Simulation summary

W₂SeTe₃ in P2₁/m, no. 11; DFT (LDA); harmonic mean of the directional hole effective masses: 1.611 m_0
Cu₂Ag₃ in C2/m, no. 12; DFT (r2SCAN); length of lattice vector a: 4.589 Å; unit-cell parameter b: 14.67 Å; unit cell dimension c: 2.858 Å; ρ: 9.953 g/cm3; average nearest-neighbor distance: 2.693 Å; mean Cu–neighbor distance (12 nearest neighbors): 2.766 Å